DFT results

non-crystalline Ga-Zn oxide of metal composition Ga:Zn = 2:1, Ga atom (bonded to 4 O; to 5 O without the defect; 3.49 Å from the defect) at an O vacancy (charge +2; the missing O was bonded to 2 Ga and 1 Zn; nearest metals Zn at 1.8 Å, Ga at 2.1 Å, Ga at 2.6 Å, Zn at 3.0 Å and Ga at 3.3 Å) / r2SCAN (remark: such values missed their lab check; a learned potential made the glass; the sign means little, as η is near 1) / ⁷¹Ga quadrupole coupling constant (C_Q) -16.1 MHz / electric field gradient asymmetry parameter 0.96
amorphous Ga2O3, Ga atom (neighbours O at 1.85, 1.85 and 1.89 Å; H at 1.57 Å; nearest metal Ga at 2.97 Å; 1.57 Å from the defect) at interstitial H (charge -1; as H on metal; nearest metals Ga at 1.6 Å, Ga at 1.8 Å, Ga at 2.8 Å, Ga at 2.8 Å and Ga at 3.0 Å) / r²SCAN ΔSCF (remark: not checked against measurements; a learned potential made the glass; usually not the lowest form at this charge; includes a lasting rearrangement of the glass; without the cell's charged background, about 0.2 eV higher per unit of positive charge) / gallium 2p core-level binding energy minus its mean value in the film without defects -0.11 eV
non-crystalline Ga-Zn oxide of metal composition Ga:Zn = 1:1, O atom (bonded to 1 Ga and 2 Zn; 3.76 Å from the defect) at interstitial H (charge +1; as a hydroxyl; nearest metals Ga at 2.4 Å, Zn at 2.7 Å, Ga at 2.8 Å, Zn at 2.8 Å and Ga at 3.4 Å) / LAK on r²SCAN geometries (remark: such values missed their lab check; a learned potential made the glass) / ¹⁷O quadrupole coupling constant (C_Q) 4.80 MHz
unsupported (001) nanosheet comprising 6 cationic layers of m-HfO2 (P21/c), 2×1 cell, bare, 2 In and 1 V_O per 53 Å² cell with In substituted for Hf, dopants in the outermost cation layer / r²SCAN+rVV10 (remark: this method missed its lab check) / energy change on moving In from the film's middle to the site, negative if favorable -1.054 eV per In
β-Si3N4(0001) with NH2 and NH coverages of 6.0 and 6.0 nm⁻², band of the Si-N stretch of NH2 bonded to Si (mixed with the motion of the slab's own bonds; 9 modes per cell), simulation cell of 1.5 nm² / r²SCAN+rVV10 (remark: such values missed their lab check in r2SCAN+rVV10) / lowest harmonic normal-mode frequency within the band 820 cm-1 / harmonic wavenumber of the highest mode in the band 852 cm-1 / ν̃_harm (E ⊥ surface) 852 cm-1 / harmonic vibrational wavenumber for polarisation in the surface plane 820 cm-1
NH on the Al-terminated (10-11) surface of Ni2Al3 / rev-vdW-DF2 / nearest surface Al distance from adsorbate N 1.96 angstrom / N–H bond distance in the adsorbate 1.03 angstrom
H2 adsorbed on Si-terminated NiSi2(111) precovered with 13.0 Ni per nm², A = 1.15 nm² / optB88-vdW//rev-vdW-DF2 (remark: the same calculation in rev-vdW-DF2 missed its lab check on clean surfaces) / adsorption energy ΔE_ads (exothermic negative) -0.43 eV
wurtzite GaN doped with 16.7% In on the cation sites, film orientation (0001), +3% biaxial strain, single quasi-random Ga40In8N48 supercell, lowest unconstrained path located for switching 48 formula units / HSE06 on r²SCAN+rVV10 geometries / calculated bandgap energy (at the transition state) 2.3 eV